Simulation summary

At the HSE06 level, Cs2NiF5 (P4/mmm) (-3.6% uniaxial strain along [001], other dimensions held) shows a highest zone-centre vibration of the computed cell of 577.6 cm⁻¹, a largest spin moment on one atom of 0.871 μB, an energy relative to the unstrained cell of 6.563 meV/atom and a uniaxial stress, positive in tension of -2.901 GPa.
According to r2SCAN, BaSr2Zn3O6 (C2) has a highest zone-centre vibration of the computed cell of 641.1 cm⁻¹ and an energy of mixing from BaZnO2 and SrZnO2 in the P3121 structure of 1.478 meV/atom.
At the PBEsol level, CoGa2Se4 (I-42m) (+1.5% biaxial strain in the (001) plane, other dimensions held) shows a highest zone-centre vibration of the computed cell of 267.7 cm⁻¹, a largest spin moment on one atom of 2.043 μB, an energy relative to the unstrained cell of 3.079 meV/atom and a mean in-plane stress, positive in tension of 1.395 GPa.
According to HSE06, CuSnSb (F-43m) (remark: doubtful) has a highest zone-centre vibration of the computed cell of 130.8 cm⁻¹.